DFT results

CuMn$_{5}$O$_{12}$ (space group C2/m) | DFT-HSE06 | optical dielectric constant 8.11 | optical index n 2.85 | double refraction 1.446 | reflectivity below the band gap 0.231 | α$_{e}$ 31.4 Å³ per formula unit
Ti3Pd4Sb4 (space group I-42m) | DFT-r2SCAN | optical dielectric constant 20.2 | ε$_{ion}$ 3.80 | optical index n 4.50 | double refraction 0.044 | reflectivity below the band gap 0.405 | α$_{e}$ 48.0 Å³ per formula unit